At the r2SCAN+U+rVV10 level, Ni2 O14 Pb1 Re2 Te1 (P3) shows a ferromagnetic stabilization energy relative to the lowest competing magnetic order of -2 meV per magnetic atom.

According to r2SCAN+U, NaMn5Al4Si5O20(AsO4) (I-4c2) (remark: the magnetic order is undecided) has a ferromagnetic stabilization energy relative to the lowest competing magnetic order of -2 meV per magnetic atom.

According to HSE06 hybrid DFT, Mn13 Pb1 S13 Se1 (R3) has a ferromagnetic stabilization energy relative to the lowest competing magnetic order of -59 meV per magnetic atom.

At the r2SCAN+U level, MnVO4 (I41md) shows a ferromagnetic stabilization energy relative to the lowest competing magnetic order of 21 meV per magnetic atom.

At the HSE06 hybrid DFT level, Ba1 Fe1 O5 Y1 Zn1 (P4mm) shows a ferromagnetic stabilization energy relative to the lowest competing magnetic order of -172 meV per magnetic atom.

According to r2SCAN+rVV10, Cd3 Cu8 Ga1 Gd1 Ge3 Se12 Te4 (Pm) (remark: the magnetic order is undecided) has a ferromagnetic stabilization energy relative to the lowest competing magnetic order of -1 meV per magnetic atom.

According to r2SCAN+U, cubic BaFeO₃ has a ferromagnetic stabilization energy relative to the lowest competing magnetic order of 76.5 meV per magnetic atom.

According to r2SCAN meta-GGA, Na2BiCu4O8 (P2/c) has a ferromagnetic stabilization energy relative to the lowest competing magnetic order of -24.1 meV per magnetic atom.

At the r2SCAN meta-GGA level, Ba3 O8 (C2/m) shows a ferromagnetic stabilization energy relative to the lowest competing magnetic order of -7 meV per magnetic atom.

According to r2SCAN meta-GGA, YV6S8 (P2/m) has a ferromagnetic stabilization energy relative to the lowest competing magnetic order of -151 meV per magnetic atom.

According to r2SCAN meta-GGA, Pd16 Ta3 Ti9 (P4/mmm) has a ferromagnetic stabilization energy relative to the lowest competing magnetic order of -71 meV per magnetic atom.

According to r2SCAN meta-GGA, TiPt2Cd (P4/mmm) (remark: the magnetic order is undecided) has a ferromagnetic stabilization energy relative to the lowest competing magnetic order of -2 meV per magnetic atom.

At the r2SCAN meta-GGA level, L12 NbCo3 (Pm-3m) shows a ferromagnetic stabilization energy relative to the lowest competing magnetic order of 24 meV per magnetic atom.